DFT results

formula, space group, case, functional, remark, E_surf [J m-2], experimental value
NbTaLi₂O₆, "R3̄, No. 148", "(112̄0) face, 5.2 Å slab", MACE-MPA-0 (machine-learned potential), -, 0.8, -
PtNiAl2, Pmn21, "(100) surface, 8.3 Å film", LDA (VWN), doubtful: it includes the strain energy of another functional's geometry, 2.0, -
Ge₂STe, "Cm, No. 8", "(010) face, 6.1 Å slab", SevenNet-l3i5 (machine-learned potential), -, 0.3, -
VTi₂N₃, "I4/mmm, No. 139", "(110) face, 8.3 Å slab", vdW-DF, -, 1.3, -
ScAgGe, P-62m, "(10-10) surface, 3.9 Å film", PBEsol, -, 1.5, -
Ta₂AsP, "Imm2, No. 44", "(010) face, 5.1 Å slab", PBE, -, 2.6, -
W₃Nb, "Cmmm, No. 65", "(010) face, 6.8 Å slab", PET-OMat-S (machine-learned potential), -, 3.0, -
α-SnS, Pnma, "(010) surface, 8.0 Å film", PET-OMAD-S (machine-learned potential), -, 0.4, -
ZnHgSe₂, "P3m1, No. 156", "(112̄0) face, 8.3 Å slab", r2SCAN, -, 0.2, -
ZnCdTe₂, "P3m1, No. 156", "(112̄0) face, 6.8 Å slab", WC, doubtful: it includes the strain energy of another functional's geometry, 0.3, -
Al₃BAs₄, "R3m, No. 160", "(112̄0) face, 3.8 Å slab", PBE, doubtful: it includes the strain energy of another functional's geometry, 0.5, -
AlGa₄P₅, "R3m, No. 160", "(112̄0) face, 3.9 Å slab", r2SCAN, -, 0.7, -
Si₃CGe₂, "P3m1, No. 156", "(112̄0) face, 9.1 Å slab", PBE, doubtful: it includes the strain energy of another functional's geometry, 0.4, -
fluorite-type In₂Pt, -, "(111) face, 11.2 Å slab", PBE, -, 0.7, -
MoRuSi, F-43m, "(110) surface, 10.2 Å film", LDA, doubtful: it includes the strain energy of another functional's geometry, 2.8, -
Pd₂CaAs₂, "I4/mmm, No. 139", "(100) face, 4.3 Å slab", LDA, doubtful: it includes the strain energy of another functional's geometry, 0.9, -
InScN₂, "P4/mmm, No. 123", "(110) face, 9.1 Å slab", revPBE, doubtful: it includes the strain energy of another functional's geometry, 0.7, -
ZnGeN2, R3m, "(11-20) surface, 4.8 Å film", SevenNet-0 (machine-learned potential), -, 1.1, -
Cu2O, Pn-3m, "(111) surface, 12.2 Å film", MACE-MPA-0 (machine-learned potential), -, 0.8, -
TaW, "Cmmm, No. 65", "(010) face, 13.7 Å slab", PBE, doubtful: it includes the strain energy of another functional's geometry, 2.7, -
magnesium oxide, "P4₂/mnm, No. 136", "(100) face, 11.1 Å slab", rigid-ion Morse (force field), -, 0.9, "MgO (periclase, Fm-3m): surface energy = 1.2 J/m² (single crystal, (100) face, 298 K, cleavage)"
defect stannite zinc indium selenide, -, "(101) face, 5.2 Å slab", PBE+D3, doubtful: it includes the strain energy of another functional's geometry, 0.5, -
ZnHgSeTe, "P3m1, No. 156", "(112̄0) face, 6.5 Å slab", PET-OMAD-S (machine-learned potential), -, 0.2, -
NiCoFe, "Imm2, No. 44", "(100) face, 3.6 Å slab", LDA, -, 3.0, -
rock-salt calcium sulfide, -, "(110) face, 10.0 Å slab", AM05, -, 0.9, -
Cu₃AgCo, "Imm2, No. 44", "(010) face, 7.3 Å slab", PET-OMat-S (machine-learned potential), -, 1.5, -
Zn₂SeTe, "P3m1, No. 156", "(112̄0) face, 8.4 Å slab", PBEsol+D3(BJ), doubtful: it includes the strain energy of another functional's geometry, 0.5, -
cubic magnesium germanide, -, "(311) face, 9.6 Å slab", PET-OMat-S (machine-learned potential), -, 1.0, -
Ga5As4Sb, R3m, "(11-20) surface, 6.2 Å film", PBE, -, 0.5, -
WC-type tantalum nitride, -, "(112̄0) face, 7.4 Å slab", PBE, -, 3.1, -
Pb₂SSe, "P2/m, No. 10", "(110) face, 7.4 Å slab", PBEsol, -, 0.4, -
rutile SnO2, P42/mnm, "(001) surface, 8.0 Å film", PBEsol, -, 2.1, -